V6FeIr (space group Amm2) by r2SCAN meta-GGA → resistivity times mean free path along worst axis 15.7 ×10⁻¹⁶ Ω m², spin polarisation of current -23 %
Pt4GaAl3 (space group R3) by r2SCAN meta-GGA → interband ε2 (0.5 eV) 8.5, interband ε2 (0.75 eV) 5.3, interband ε2 (1 eV) 18, interband ε2 (1.25 eV) 50, interband ε2 (1.5 eV) 42, interband ε2 (2 eV) 18
CaLaBi (space group I4/mmm) by r2SCAN+rVV10 → volume 32.8 Å³ per atom
VSBr (space group P21/m) by r2SCAN+rVV10 → hole mass (along c) 1.5 m_e, hole mass (along b) 2.0 m_e, hole mass (normal to the bc plane) 7.1 m_e